DFT results

## trigonal ordered Ga₀.₅Al₀.₅As (#156)
DFT-LDA results
Hill-averaged shear modulus GH: 43.15 GPa
VRH-averaged elastic modulus E: 108.4 GPa
C11: 137.7 GPa
C12: 48.78 GPa
C13: 33.50 GPa